Calculated properties

Compound	Space group	System	Method	Remark	Result	measured
short-circuited TaC(111)/Al₀.₆₇Sc₀.₃₃N(0001)/TaC(111) capacitor with a wurtzite film and C-terminated electrodes	-	monodomain ordered-alloy ferroelectric (zigzag minority-cation chains) 8 cation layers thick, B1 TaC constrained to its in-plane lattice, abrupt interfaces	TASK on r2SCAN+rVV10 geometries	the same calculation in r2SCAN+rVV10 missed its lab check; includes any change in the interface's bonding	Φ_n(P away from electrode) − Φ_n(P toward electrode) -0.47 eV	-
a-Al₂O₃ with a surface OH coverage of 7.2 per nm²	-	reaction phenol → OPh* + H* (by O-H scission), 1.11 nm² periodic slab model	rev-vdW-DF2//r2SCAN+rVV10	r2SCAN+rVV10 missed its lab check on barriers; a lower path may exist; one patch of a glass that a learned potential made; the slab has a lower form	transition-state energy relative to the separated reactants -0.43 eV	-
C₂H₅ adsorbed on the Al/Co-terminated CoAl(110) surface	-	-	r2SCAN+rVV10//rev-vdW-DF2	the same calculation in rev-vdW-DF2 missed its lab check; the slab's lower magnetic state isn't used	formation energy w.r.t. CH₄(g) + H₂(g) 0.90 eV	-
the gas-phase dissociative ionization e⁻ + SiCpCl2 → SiCl2 + Cp⁺ + 2 e⁻	-	-	B2GP-PLYP-D3(BJ)//ωB97X-D3(BJ)	not checked against measurements	minimum energy thermochemically required for the reaction at 0 K 9.56 eV	-
the aqueous cleavage of the Si-N bond of Si(OH)3-NH2 (a cluster model of silicon nitride) by NH2OH (by its O)	-	3 further explicit waters, etchant at 1 mol/L, associative path	DLPNO-CCSD(T)/CBS//B3LYP-D4 plus ωB97M-V/SMD solvation	this method missed its lab check; the change with temperature is unreliable; ωB97M-V's Si-N barriers are far below those from measured etch rates	log10 of the reaction rate per bond in 1/s from the Eyring equation at 80 °C with 1 M etchant 2.9	-
silicon (Si)	-	Sb_Si	DD-RSH-CAM + a hydrogenic model with r2SCAN's band mass	this method missed its lab check	(+1/0) thermodynamic transition level above the valence band edge 1.06 eV; (+1/0) thermodynamic transition level below the conduction band edge 0.03 eV	Si (Fd-3m): defect level above the valence band = 1.07 eV (for Sb, donor), defect level below the conduction band = 39 meV (for Sb, donor ground state)
isolated neutral Sb–Ir atom pair	-	lowest-energy spin-unrestricted solution found	scalar-relativistic MP2	unlike r2SCAN's	net unpaired electron count at an internuclear distance of 0.9 Å 0.00	-
a-In–Ga–Zn–O with cation ratio In:Ga:Zn = 4:2:3	-	Zn atom (bonded to 5 O; 2.75 Å from the defect) at interstitial H (charge -1; as a hydroxyl; nearest metals Ga at 2.4 Å, Zn at 2.6 Å, Zn at 2.8 Å, In at 2.9 Å and Ga at 3.0 Å)	DFT (r2SCAN)	not checked against measurements; a learned potential made the glass; metals trap two of the electrons, and in HSE06 such forms are almost never as stable as charge +1; without the cell's charged background, about 0.2 eV higher per unit of positive charge; with the core hole its sign may differ	Zn 1s binding energy shift without final-state effects, relative to the Zn average in the defect-free film 0.10 eV; initial-state Zn 1s core-level shift (CLS) from the same atom's binding energy in the pristine structure 0.32 eV	-
Nb grown pseudomorphically on Fe(100)	-	-	r2SCAN+rVV10	this method missed its lab check on wetting	differential formation energy per atom of monolayer 1, unstrained bulk metal reference (wetting if negative) 0.14 eV; energy cost per atom of growing monolayer 2 from strain-free bulk metal 0.21 eV; energy cost per atom of growing monolayer 3 from strain-free bulk metal 0.18 eV; change in surface energy on adding the first monolayer, relative to the bulk metal 0.27 J/m²; adsorption energy per atom of the first monolayer, free-atom reference (positive = exothermic) 6.62 eV; energy of the substrate-capped first monolayer relative to the uncapped overlayer, per film atom 0.26 eV	-
dissociation of adsorbed CH₃C(CH₃)OH into adsorbed CH₃C(CH₂)OH and H on Cu(111)	-	-	r2SCAN+rVV10//rev-vdW-DF2	not checked against measurements	energy of reaction with all species adsorbed separately -0.29 eV	-
a-In–Ga–Zn–O with cation ratio In:Ga:Zn = 1:3:2	-	O atom (bonded to 3 Ga; 3.02 Å from the defect) at an O vacancy holding one H (charge -1; as H on metal; the missing O was bonded to 1 In, 1 Ga and 2 Zn; nearest metals Zn at 1.4 Å, Ga at 1.6 Å, Zn at 2.3 Å, In at 2.4 Å and Ga at 3.4 Å)	DFT (r2SCAN)	such values missed their lab check; a learned potential made the glass; it may ionize in a larger cell; metals trap two of the electrons, and in HSE06 such forms are almost never as stable as charge +1	¹⁷O quadrupolar coupling constant C_Q 5.87 MHz; electric field gradient asymmetry parameter 0.23	-
amorphous In-Ga-Zn oxide (In:Ga:Zn = 2:1:1)	-	In atom (bonded to 5 O; 3.94 Å from the defect) at interstitial H (charge -1; as a hydroxyl; nearest metals Zn at 2.4 Å, Ga at 2.9 Å, In at 2.9 Å, In at 2.9 Å and In at 3.0 Å)	DFT (r2SCAN)	such values missed their lab check, which had only other elements; a learned potential made the glass; it may ionize in a larger cell; metals trap two of the electrons, and in HSE06 such forms are almost never as stable as charge +1	¹¹⁵In nuclear quadrupole coupling constant (C_Q) -320 MHz; electric field gradient asymmetry parameter 0.17	-
Co(acac)2 adsorbed on Co/Si-terminated CoSi2(110)	-	acac: acetylacetonate	detailed balance with unit sticking on r2SCAN+rVV10//rev-vdW-DF2	the same calculation in rev-vdW-DF2 missed its lab check on binding energies; may be bound too weakly, as this method favours another spin	log10 k_des (s⁻¹) at 200 °C -13.3; log10 k_des (s⁻¹) at 300 °C -7.3; log10 k_des (s⁻¹) at 400 °C -3.2	-
gallium nitride (GaN)	-	Pt_Ga, total magnetic moment 1 μB for q = +2 and 2 μB for q = +1	DFT (r2SCAN)	such energies were too low in their lab check	E_em for electron capture at q = +2 (vertical, if radiative) 1.84 eV; vertical optical ionization energy, hole to the valence band, initial charge state +2 0.53 eV	-
vacant O site in amorphous In–Zn oxide (In:Zn = 1:1)	-	site average	HSE06 (relaxed in HSE06)	a learned potential made the glass; not checked against measurements	lowest one-hop vacancy diffusion barrier, q = +2 0.58 eV	-
gaseous C7H7 (SMILES Cc1cc[c]cc1)	-	-	ωB97M-V//ωB97X-D3(BJ)	not checked against measurements	IP_ad 7.94 eV	-
the reaction CH2CH* → CH2* + CH* on Si-terminated TiSi(210) (axes b < c < a)	-	-	harmonic transition-state theory on r2SCAN+rVV10//rev-vdW-DF2	the same calculation in rev-vdW-DF2 missed its lab check on barriers	log10 k_fwd (s⁻¹) at 200 °C -3.0; log10 k_fwd (s⁻¹) at 300 °C -0.2; log10 k_fwd (s⁻¹) at 400 °C 1.8; lg(k_rev/s⁻¹) at 300 °C, site-normalised, unit coverages -0.4	-
a-In–Ga–Zn–O with cation ratio In:Ga:Zn = 10:1:1	-	O atom (bonded to 4 In at 2.17 to 2.59 Å), quenched sample no. 2, free of defects	LAK on r2SCAN geometries	such values missed their lab check; a learned potential made the glass	¹⁷O quadrupolar coupling constant C_Q 2.62 MHz	-
gaseous ZrO	-	name: zirconium monoxide	ωB97M-V//ωB97X-D3(BJ)	-	Zr(4d) character of the attached electron's orbital at the anion's equilibrium geometry 98 %; √⟨r²⟩ of the excess-electron orbital at the anion's equilibrium structure 1.4 angstrom	-
a Si dangling bond (backed by two Si and one O) near the interface of SiO2 on Si0.75Ge0.25(001) strained to Si	-	0.7 Å into the Si0.75Ge0.25 from interface 2, total charge +1, reaction: Si-H + H in a bond of the channel → bare Si + H2	r2SCAN + transition-state theory with a kT/h prefactor	one path at one site in one model; the H2 is bound to the site; the same calculation in HSE06 missed its lab check	lg(k_f/s⁻¹), ZPE-corrected, at 125 °C 2.1; lg(k_f/s⁻¹), ZPE-corrected, at 400 °C 6.8; log10 k_r (s⁻¹, ZPE-corrected, T = 125 °C) 7.4; log10 k_r (s⁻¹, ZPE-corrected, T = 400 °C) 9.9	-
[SbCl₃(OH)]− in water	-	seesaw, S = 0	B3LYP-D4/C-PCM with no outer waters	-	d_min(Sb–Cl) 2.466 angstrom; longest Sb–Cl bond distance 2.678 angstrom; r(Sb-OH) 2.016 angstrom	-
antiparallel bilayer of CdI2-type ZnCl2 on H-MoTe2 in AbA CbA stacking	-	bottom-up stacking notation, uppercase anions, strained into a commensurate 1×1 cell	DFT-LDA	not checked against measurements	calculated band gap 1.25 eV	-
porous OSG (SiCOH) with CH3/Si = 2/3 (Si₂₇C₁₈O₄₅H₅₄ cell)	-	one H2O molecule	r2SCAN+rVV10	this method missed its lab check on average over such films; the glass is a bond-switching model; in some cells one of the path's saddles is unconfirmed, so the barrier may be too low, or a lower path may be missing	median E_a for permeation (highest transition state on the easiest route through the glass vs. the free gas, n = 5 cells) -0.26 eV; ZPVE-corrected permeation energy barrier (top of the easiest percolation path through the glass, free gas taken as zero, median over 5 cells) -0.21 eV; 5-cell median of the bottleneck energy on the easiest diffusion path through the glass, relative to the most stable site 0.22 eV; median ZPE-corrected diffusion barrier over 5 cells, from the most stable site to the highest point of the easiest path through the amorphous network 0.20 eV	-
RuO/Ru(0001)	-	-	rev-vdW-DF2	-	minimum Ru-Ru bond length between adsorbate and surface 2.43 angstrom; d(Ru–O) in the adsorbate 1.69 angstrom	-
wurtzite AlN	P63mc	Zn on Al's site next to interstitial H, charge 0, atom: Zn with 1 H at 1.78 Å and 4 N at 1.94 to 2.43 Å, part of the defect	PBEsol ΔSCF on r2SCAN geometries	such values missed their lab check, which had only other elements	Zn 2p binding energy minus that of zinc substituting for aluminum in charge state -1 1.32 eV	-
the aqueous conversion of [MnF4(H2O)2]²⁻ (octahedral, sextet) to [MnF4]²⁻ (tetrahedral, sextet)	-	balanced by liquid water	ωB97M-V/SMD//B3LYP-D4 with 12 explicit outer waters and a learned potential's vibrations	not checked against measurements; unsure by about 10 kJ/mol	standard free energy change ΔG° at 25 °C 1.0 kJ/mol	-
the aqueous oxidation of the Si-H bond of Si(BH3⁻)(SiH3)(OH)-H (a cluster model of silicon with boron) by HO2⁻	-	3 further explicit waters, etchant at 1 mol/L, multistep oxidation	PBE0-D3(BJ)/SMD//B3LYP-D4	this method missed its lab check; the change with temperature is unreliable; continuum solvation is poor at so high a charge	log10 of the reaction rate per bond in 1/s from the Eyring equation at 80 °C with 1 M etchant -1.1	-
zinc-blende GaP	F-43m	Zr on Ga's site, charge +1, no free-carrier scattering, 1e20 defects/cm³	HSE06 (partly with r2SCAN force constants) + T-matrix and Boltzmann transport	the same calculation in r2SCAN missed its lab check on dopants that give free carriers; from a small supercell, whose images affect the defect strongly	κ_L (300 K, defect mass perturbation only) 94.7 W/(m K)	-
indium arsenide (InAs)	-	Sc_In, zero net charge	DFT (r2SCAN)	the host's gap nearly or wholly closes in this functional	spring constant along the Sc–As axis for each of the 4 nearest As atoms 5.4 eV/Å²	-
a-In–Ga–Zn–O with cation ratio In:Ga:Zn = 2:1:3	-	metal with the most spin at interstitial H (charge 0; with a neutral H atom or a hole on O)	HSE06 on r2SCAN geometries	a learned potential made the glass; the isotropic part lacks core polarization; such forms are almost never the stable ones; most sites ionize in HSE06	isotropic ⁶⁷Zn hyperfine coupling (mean over 4 sites where that is Zn) -23.0 MHz; isotropic ⁶⁷Zn hyperfine coupling (lowest of 4 sites where that is Zn) -62.0 MHz; isotropic ⁶⁷Zn hyperfine coupling (highest of 4 sites where that is Zn) 24.0 MHz; scatter (1σ) of the isotropic ⁶⁷Zn hyperfine coupling (over 4 sites where that is Zn) 36 MHz	-
Al(CH₃)Br/W(110)	-	-	RPBE//rev-vdW-DF2	the same calculation in rev-vdW-DF2 missed its lab check; a bond is so stretched that an adsorbate may be little more than its pieces; some starts fell apart, so it may be short-lived	formation energy referenced to solid Al and gas-phase HBr, CH₄ and H₂ -1.84 eV	-
reaction H2* + Br* → HBr* + H* on Si-terminated hexagonal MoSi2(10-11)	-	-	rev-vdW-DF2	this method missed its lab check; the surface itself rearranges; DFT didn't follow the whole path	reaction barrier referenced to the separately adsorbed reactants 1.25 eV	-